DFT results

* Li2BeI4 (No. 121): r2SCAN+rVV10 G-modulus 6 GPa, Young's modulus E 15 GPa
* Mn2Ni (No. 62): r2SCAN G-modulus 59 GPa, Young's modulus E 150 GPa
* BaSr2(PO4)2 (No. 166): r2SCAN G-modulus 44 GPa, Young's modulus E 115 GPa
* Ca3Sn (No. 221): r2SCAN G-modulus 31 GPa, Young's modulus E 70 GPa
* A-site-ordered perovskite SrCu3Sn4O12: r2SCAN+U G-modulus 99 GPa, Young's modulus E 254 GPa
* Hf3Mn2Ga6 (No. 59): r2SCAN G-modulus 74 GPa, Young's modulus E 182 GPa
* TiCoNi2 (No. 38): r2SCAN G-modulus 99 GPa, Young's modulus E 254 GPa
* NdCoZn4 (No. 187): r2SCAN G-modulus 46 GPa, Young's modulus E 119 GPa
* nickel tungstate (NiWO4) (No. 13): r2SCAN+U+rVV10 G-modulus 78 GPa, Young's modulus E 204 GPa
* GdNi2 (Fd-3m): r2SCAN G-modulus 49 GPa, Young's modulus E 131 GPa
* Ba2AlCr2F11 (No. 145): r2SCAN+U G-modulus 23 GPa, Young's modulus E 60 GPa
* wolframite-type indium niobate: r2SCAN G-modulus 68 GPa, Young's modulus E 181 GPa
* Ti3NbC (C2/m): r2SCAN G-modulus 60 GPa, Young's modulus E 160 GPa
* Ta5Mn3 (No. 123): r2SCAN G-modulus 115 GPa, Young's modulus E 298 GPa
* yttrium hexaboride (YB6) (No. 221): r2SCAN G-modulus 88 GPa, Young's modulus E 227 GPa [observed: Young's modulus 383 GPa]
* KBiTe2 (R-3m): r2SCAN+rVV10 G-modulus 18 GPa, Young's modulus E 44 GPa